Computed values

We ran optB88-vdW on rev-vdW-DF2 geometries on an ordered monolayer of the phosphonic acid C12H11O3P (R-PO(OH)2 → RPO3H* + ½ H2, R = biphenyl-4-yl) on bare Ag(111) substrate (molecular coverage 4.63 nm⁻², 2 per periodic cell) (remark: not checked against measurements) and found that its reaction energy per molecule (from the uncoated surface and the gas, negative if favourable) is -2.17 eV. We ran r2SCAN+rVV10 on rev-vdW-DF2 geometries on an ordered monolayer of the thiol C6H5F9S (R-SH → RS* + ½ H2, R = 1H,1H,2H,2H-perfluorohexyl) on bare Ru(0001) substrate (molecular coverage 2.65 nm⁻², 1 per periodic cell) (remark: not checked against measurements) and found that its reaction energy per molecule (from the uncoated surface and the gas, negative if favourable) is -2.95 eV and its work function of the uncoated surface is 5.18 eV. We ran r2SCAN+rVV10 on rev-vdW-DF2 geometries on an ordered monolayer of the alkene C8H8 (C-H* + R-CH=CH2 → C-CH2CH2R*, R = phenyl) on H-covered diamond(111) with one H per top C site (molecular coverage 3.65 nm⁻², 1 per periodic cell) (remark: not checked against measurements) and found that its reaction energy per molecule (from the uncoated surface and the gas, negative if favourable) is -0.59 eV. When an ordered monolayer of the alkyne C6H10 (Si-H* + R-C≡CH → Si-CH=CHR*, R = butyl) on H/Si(110) (1 ML, on-top sites) (molecular coverage 4.79 nm⁻², 2 per periodic cell) is calculated with rev-vdW-DF2 (remark: not checked against measurements), the reaction energy per molecule (from the uncoated surface and the gas, negative if favourable) is -2.25 eV and the reaction energy per area (from the uncoated surface and the gas, negative if favourable) is -10.8 eV/nm². When an ordered monolayer of the alkyne C20H38 (R-C≡CH → RCC* + ½ H2, R = octadecyl) on bare Ta(110) (3.72 molecules per nm², 2 per cell) is calculated with rev-vdW-DF2 (remark: not checked against measurements), the reaction energy per molecule (from the uncoated surface and the gas, negative if favourable) is -5.40 eV, the reaction energy per area (from the uncoated surface and the gas, negative if favourable) is -20.1 eV/nm² and the work function of the uncoated surface is 5.05 eV. When an ordered monolayer of the sulfonic acid C18H38O3S (R-SO3H → RSO3* + H*, R = octadecyl, H* on a surface anion) on bare tetragonal SrTiO3(001), TiO2-ended (molecular coverage 4.95 nm⁻², 3 per periodic cell) is calculated with optB88-vdW on rev-vdW-DF2 geometries (remark: not checked against measurements), the reaction energy per molecule (from the uncoated surface and the gas, negative if favourable) is -4.31 eV. When an ordered monolayer of the thiol C11H25NS (R-SH → RS* + ½ H2, R = 11-aminoundecyl) on bare Cu(100) (5.26 molecules per nm², 2 per cell) is calculated with optB88-vdW on rev-vdW-DF2 geometries (remark: not checked against measurements; without the metal adatoms that real thiolates bind), the reaction energy per molecule (from the uncoated surface and the gas, negative if favourable) is -2.76 eV. When an ordered monolayer of the carboxylic acid C8H8O2 (R-COOH → RCOO* + H*, R = benzyl, H* on a surface anion) on bare m-HfO$_2$(001) surface (molecular coverage 3.79 nm⁻², 2 per periodic cell) is calculated with BEEF-vdW on rev-vdW-DF2 geometries (remark: not checked against measurements; the surface may rebuild to a lower form; includes a rearrangement of the surface), the reaction energy per molecule (from the uncoated surface and the gas, negative if favourable) is -2.01 eV. We ran r2SCAN+rVV10 on rev-vdW-DF2 geometries on an ordered monolayer of the carboxylic acid C13H23F3O2 (R-COOH → RCOO* + ½ H2, R = 12,12,12-trifluorododecyl) on bare W(110) substrate (molecular coverage 4.04 nm⁻², 2 per periodic cell) (remark: not checked against measurements; a carboxylate has bent over, and binds through its carbon too) and found that its reaction energy per molecule (from the uncoated surface and the gas, negative if favourable) is -3.28 eV. When an ordered monolayer of the carboxylic acid C12H24O3 (R-COOH → RCOO* + ½ H2, R = 11-hydroxyundecyl) on clean NiAl(110) surface (molecular coverage 3.46 nm⁻², 2 per periodic cell) is calculated with rev-vdW-DF2 (remark: not checked against measurements), the reaction energy per molecule (from the uncoated surface and the gas, negative if favourable) is -2.44 eV, the reaction energy per area (from the uncoated surface and the gas, negative if favourable) is -8.5 eV/nm² and the work function of the uncoated surface is 4.89 eV. When an ordered monolayer of the phosphonic acid C18H39O3P (R-PO(OH)2 → RPO3H* + H*, R = octadecyl, H* on a surface anion) on unpassivated (010) face of β-Ga$_2$O$_3$ (molecular coverage 1.46 nm⁻², 1 per periodic cell) is calculated with r2SCAN+rVV10 on rev-vdW-DF2 geometries (remark: not checked against measurements; the uncoated surface has a lower, rebuilt form; protons moved, so the layer isn't quite the equation's product), the reaction energy per molecule (from the uncoated surface and the gas, negative if favourable) is -5.97 eV. We ran rev-vdW-DF2 on an ordered monolayer of the amine C12H27N (R-NH2 → RNH2*, R = dodecyl) on bare Pt(111) substrate (molecular coverage 5 nm⁻², 1 per periodic cell) (remark: not checked against measurements) and found that its reaction energy per molecule (from the uncoated surface and the gas, negative if favourable) is -1.83 eV, its reaction energy per area (from the uncoated surface and the gas, negative if favourable) is -9.1 eV/nm² and its work function of the uncoated surface is 5.98 eV.